Simulation summary

Compound  Space group  Case  Functional  Remark  net spin magnetic moment per cell [μ_B]  Maximum spin magnetic moment on a single atom [μ_B]
Ca2TeCl2  P-3m1  Br substituting for Te, 1-in-6 replacement  rVV10  doubtful: the moment doesn't fit the electron count, so bands are partly filled on this k-mesh  0.861  0.049
Cs2PoBr6  Fm-3m  Al substituting for Po, 1-in-4 replacement  r2SCAN+rVV10  doubtful: the moment doesn't fit the electron count, so bands are partly filled on this k-mesh  0.593  0.065
FeLa2NaO6  R-3  neutral interstitial H atom, 30-site supercell  r2SCAN+rVV10  -  8  2.411
CoLiCs2C6N6  Fm-3m  neutral antisite N on the C sublattice, 32-site supercell  GGA-PBEsol  -  1  0.529
CrTe2I  C2/m  neutral antisite I on the Te sublattice (next to 1 Cr and 2 Te), 24-site supercell  LDA  doubtful: the moment doesn't fit the electron count, so bands are partly filled on this k-mesh  15.83  2.968
LuF3  Pm-3m  neutral F interstitial, 32-site supercell  r²SCAN  -  1  0.482
Zn25Fe2Se27  R3m  far pair  r2SCAN+rVV10  -  8  3.444
KHgC3N3S3  P21/m  B substituting for C (site 3 of 3), 1 in 12  LDA  doubtful  0.000  0.000